Calculated properties

formula  system  method  remark  Zr 3d5/2 BE (vs. E_vac of the adsorbate-free surface, one-point calibration to experiment) [eV]
bare m-ZrO₂(1̄11) surface  surface Zr atom (bonded to 6 O and H; 0.8 Å below the adsorbate-free surface's top heavy atom; one of 2 alike) beside reacted trisilylamine (split into SiH3 (on O) and H6NSi2 (on Zr)), coverage 0.75 per nm²  HSE06 ΔSCF on r2SCAN+rVV10 geometries  its lab check passed, but had no case like this; its calibration, in a metal, may not carry over; other products may be lower; less sure for a transition metal in a compound  186.62